When a (100) slab of Si3CGe2 in Imm2 (3.6 Å film) is calculated with DFT (PBE), the electron affinity is 4.1 eV.
When a sheet of Ge2SSe in P21/m (2 layers) is calculated with rev-vdW-DF2, the electron affinity is 3.7 eV.
When a thin film exposing the (110) face of cadmium selenide (about 9 Å thick, with S for the outermost Se) is calculated with DFT (PBEsol), the electron affinity is 4.5 eV.
We ran optB88-vdW on a sheet of Mo2S3Se in P21/m (1 layer) (remark: doubtful) and found that its electron affinity is 4.5 eV.